First-principles data

Compound & Symmetry & System & Theory & Remark & Result \\
\hline
La₃RhAg₂In₃ & P31m, No. 157 & neutral vacant La site, cell size N_atoms = 27 & r2SCAN+SOC & - & density of states within about 0.4 eV of the Fermi energy 0.775 states/eV per atom \\
ordered ZnSe₀.₂Te₀.₈ & I4̄, No. 82 & - & MS1 & doubtful: it includes the strain energy of another functional's geometry & formation enthalpy -0.48 eV per atom \\
Ti₃NbMoAl₃ & P4mm, No. 99 & Ga replacing Al (next to 4 Al, 4 Nb and 4 Ti), substituted fraction x = 1/12 & optB88-vdW & - & density of states within about 0.4 eV of the Fermi energy 0.964 states/eV per atom \\
Ti₂Ag & I4/mmm, No. 139 & - & HSE12s & - & density of states within about 0.4 eV of the Fermi energy 0.481 states/eV per atom \\
(101̄0) Mg₆RhBi₂ surface & P6̄2m, No. 189 & d_slab = 7.0 Å & HSE03 & doubtful & WF 3.77 eV \\
FrTl₂Cl₃ & I4/mmm, No. 139 & neutral Tl-on-Fr antisite defect, cell size N_atoms = 30 & r2SCAN & - & mean outward displacement of first-shell atoms from the defect site -0.192 angstrom; max. displacement of host atoms 0.245 angstrom \\
Ag₄Cu & - & slab cut parallel to the (001) plane, t_film ≈ 11 Å, surface ∥ parent {103}_tet & BEEF-vdW & - & WF 4.35 eV \\
FeCo₂PtN & P4/mmm, No. 123 & neutral Fe-on-Pt antisite defect, cell size N_atoms = 30 & HSE06 & - & total spin moment m_s of the cell 44.59 Bohr magnetons; largest local spin magnetic moment μ_spin 3.258 Bohr magnetons \\
(101) FeBi₂ surface & I4/mcm, No. 140 & d_slab = 4.4 Å & PBEsol+DMFT & - & highest long-lived on-site d-electron moment in the paramagnetic (PM) phase 2.250 Bohr magnetons; max. instantaneous d moment 2.551 Bohr magnetons \\
NbWRuCo₅ & Pmm2, No. 25 & neutral vacant Co site (site 2 of 5), 32-atom cell, chemical potentials of the pure elements & HSE06 & doubtful: it includes the strain energy of another functional's geometry & defect formation energy 1.81 eV \\
(100) CdSnWO₆ surface & P4₂nm, No. 102 & d_slab = 4.8 Å & PBEsol & - & electron affinity χ 4.73 eV \\
TaWN & P31m, No. 157 & - & PBEsol & - & volume per atom 12.6 A^3/atom \\
HfTaSe₂Te₂ & Cm, No. 8 & 2D sheet, 1-layer-thick film & LDA & doubtful & WF 4.63 eV \\
(101) Sc₃Co₂Zn surface & P4/mmm, No. 123 & d_slab = 5.9 Å & PBEsol & - & density of states within about 0.2 eV of the Fermi energy 0.790 states/eV per atom; spin polarization near E_F 1.18 %; largest local spin magnetic moment μ_spin 0.584 Bohr magnetons \\
AgAuS2 & C2/m & (010) surface, 7.2 Å film & LDA & doubtful: it includes the strain energy of another functional's geometry & surface energy σ 1.10 J m⁻² \\
MnGa₁₂ & Im3̄, No. 204 & Cu replacing Mn, substituted fraction x = 1/4 & PBEsol & doubtful & density of states within about 0.4 eV of the Fermi energy 0.352 states/eV per atom; spin polarization near E_F 2.20 % \\